Y₄AgTe₃ (Cmmm, #65) by r2SCAN+rVV10 → Ag 4d partial density of states at the Fermi level per eV per Ag atom 0.049, Y 4d partial density of states at the Fermi level per eV per Y atom 1.03, Te 5s partial density of states at the Fermi level per eV per Te atom 0.006, Te 5p partial density of states at the Fermi level per eV per Te atom 0.10
SrMgGa₂Si (Imm2, #44) by r2SCAN → Sr 4d partial density of states at the Fermi level per eV per Sr atom 0.23, Ga 4s partial density of states at the Fermi level per eV per Ga atom 0.072, Ga 4p partial density of states at the Fermi level per eV per Ga atom 0.25, Si 3p partial density of states at the Fermi level per eV per Si atom 0.18
Ag₃TeSe (R32, #155) by r2SCAN → Ag 4d partial density of states at the Fermi level per eV per Ag atom 0.061, Te 5s partial density of states at the Fermi level per eV per Te atom 0.008, Te 5p partial density of states at the Fermi level per eV per Te atom 0.37, Se 4p partial density of states at the Fermi level per eV per Se atom 0.30
Ba₃Ta₂O₇ (I4/mmm, #139) by r2SCAN → Ba 5d partial density of states at the Fermi level per eV per Ba atom 0.13, Ta 5d partial density of states at the Fermi level per eV per Ta atom 0.99, O 2p partial density of states at the Fermi level per eV per O atom 0.044
Pd₆GaSn₂ (P-62m, #189) by r2SCAN → Pd 4d partial density of states at the Fermi level per eV per Pd atom 0.21, Ga 4s partial density of states at the Fermi level per eV per Ga atom 0.12, Ga 4p partial density of states at the Fermi level per eV per Ga atom 0.31, Sn 5s partial density of states at the Fermi level per eV per Sn atom 0.086, Sn 5p partial density of states at the Fermi level per eV per Sn atom 0.39
Pt₇InP₂ (I4/mmm, #139) by r2SCAN → Pt 5d partial density of states at the Fermi level per eV per Pt atom 0.20, In 5s partial density of states at the Fermi level per eV per In atom 0.073, In 5p partial density of states at the Fermi level per eV per In atom 0.13, P 3p partial density of states at the Fermi level per eV per P atom 0.20
Ba₂MgAg₂ (P4/mbm, #127) by r2SCAN → Ba 5d partial density of states at the Fermi level per eV per Ba atom 1.12, Ag 4d partial density of states at the Fermi level per eV per Ag atom 0.026
Sr4ZnGa3 (Imm2) by r2SCAN → Sr 4d partial density of states at the Fermi level per eV per Sr atom 0.79, Zn 3d partial density of states at the Fermi level per eV per Zn atom 0.009, Ga 4s partial density of states at the Fermi level per eV per Ga atom 0.021, Ga 4p partial density of states at the Fermi level per eV per Ga atom 1.01
Sr₂Au₃Ga₄Ge (P-4m2, #115) by r2SCAN → Sr 4d partial density of states at the Fermi level per eV per Sr atom 0.44, Au 5d partial density of states at the Fermi level per eV per Au atom 0.099, Ga 4s partial density of states at the Fermi level per eV per Ga atom 0.074, Ga 4p partial density of states at the Fermi level per eV per Ga atom 0.45, Ge 4s partial density of states at the Fermi level per eV per Ge atom 0.097, Ge 4p partial density of states at the Fermi level per eV per Ge atom 0.33
YCu₂As₂O₄Te₂ (C2/m, #12) by r2SCAN → Y 4d partial density of states at the Fermi level per eV per Y atom 0.007, Cu 3d partial density of states at the Fermi level per eV per Cu atom 0.25, As 4s partial density of states at the Fermi level per eV per As atom 0.011, As 4p partial density of states at the Fermi level per eV per As atom 0.064, O 2p partial density of states at the Fermi level per eV per O atom 0.017, Te 5s partial density of states at the Fermi level per eV per Te atom 0.012
Nb₅B₂Sb (I4/mcm, #140) by r2SCAN → Nb 4d partial density of states at the Fermi level per eV per Nb atom 0.40, B 2p partial density of states at the Fermi level per eV per B atom 0.057, Sb 5s partial density of states at the Fermi level per eV per Sb atom 0.010, Sb 5p partial density of states at the Fermi level per eV per Sb atom 0.027
Sr₃Au₂Zn₂P₄ (P-3m1, #164) by r2SCAN → Sr 4d partial density of states at the Fermi level per eV per Sr atom 0.091, Au 5d partial density of states at the Fermi level per eV per Au atom 0.009, Zn 3d partial density of states at the Fermi level per eV per Zn atom 0.001, P 3p partial density of states at the Fermi level per eV per P atom 0.022
Sc₆Si₂Bi (Immm, #71) by r2SCAN → Sc 3d partial density of states at the Fermi level per eV per Sc atom 0.85, Si 3p partial density of states at the Fermi level per eV per Si atom 0.11, Bi 6s partial density of states at the Fermi level per eV per Bi atom 0.007, Bi 6p partial density of states at the Fermi level per eV per Bi atom 0.079
Y₃MgCo (P-1, #2) by r2SCAN → Y 4d partial density of states at the Fermi level per eV per Y atom 0.99, Co 3d partial density of states at the Fermi level per eV per Co atom 0.49
NbV2Sb (Ama2) by r2SCAN → Nb 4d partial density of states at the Fermi level per eV per Nb atom 0.31, V 3d partial density of states at the Fermi level per eV per V atom 0.60, Sb 5s partial density of states at the Fermi level per eV per Sb atom 0.003, Sb 5p partial density of states at the Fermi level per eV per Sb atom 0.022
AgCuSnSe₄ (Imma, #74) by r2SCAN → Ag 4d partial density of states at the Fermi level per eV per Ag atom 0.18, Cu 3d partial density of states at the Fermi level per eV per Cu atom 0.55, Sn 5s partial density of states at the Fermi level per eV per Sn atom 0.019, Sn 5p partial density of states at the Fermi level per eV per Sn atom 0.032, Se 4p partial density of states at the Fermi level per eV per Se atom 0.58
CsMnP₂S₇ (C2, #5) by r2SCAN+rVV10 → Mn 3d partial density of states at the Fermi level per eV per Mn atom 0.34, P 3p partial density of states at the Fermi level per eV per P atom 0.012, S 3p partial density of states at the Fermi level per eV per S atom 0.10
Sc₂Ir₅GeSi₂ (P4/mbm, #127) by r2SCAN → Sc 3d partial density of states at the Fermi level per eV per Sc atom 0.29, Ir 5d partial density of states at the Fermi level per eV per Ir atom 0.24, Ge 4s partial density of states at the Fermi level per eV per Ge atom 0.066, Ge 4p partial density of states at the Fermi level per eV per Ge atom 0.16, Si 3p partial density of states at the Fermi level per eV per Si atom 0.12
V6Sn2C (P-62m) by r2SCAN → V 3d partial density of states at the Fermi level per eV per V atom 0.56, Sn 5s partial density of states at the Fermi level per eV per Sn atom 0.016, Sn 5p partial density of states at the Fermi level per eV per Sn atom 0.14, C 2p partial density of states at the Fermi level per eV per C atom 0.076
La4Bi2SbP (P2/m) by r2SCAN+rVV10 → P 3p partial density of states at the Fermi level per eV per P atom 0.042
Y₈Pd₂Cu (C2/m, #12) by r2SCAN → Y 4d partial density of states at the Fermi level per eV per Y atom 1.03, Pd 4d partial density of states at the Fermi level per eV per Pd atom 0.17, Cu 3d partial density of states at the Fermi level per eV per Cu atom 0.18
HP-ErAgSn by r2SCAN → Er 5d partial density of states at the Fermi level per eV per Er atom 0.26, Ag 4d partial density of states at the Fermi level per eV per Ag atom 0.017, Sn 5s partial density of states at the Fermi level per eV per Sn atom 0.003, Sn 5p partial density of states at the Fermi level per eV per Sn atom 0.091
Ag2GaAl3 (P63/mmc) by r2SCAN → Ag 4d partial density of states at the Fermi level per eV per Ag atom 0.047, Ga 4s partial density of states at the Fermi level per eV per Ga atom 0.10, Ga 4p partial density of states at the Fermi level per eV per Ga atom 0.19, Al 3p partial density of states at the Fermi level per eV per Al atom 0.22
Y4CI5 (C2/m) by r2SCAN+rVV10 → Y 4d partial density of states at the Fermi level per eV per Y atom 0.94, C 2p partial density of states at the Fermi level per eV per C atom 0.094, I 5p partial density of states at the Fermi level per eV per I atom 0.075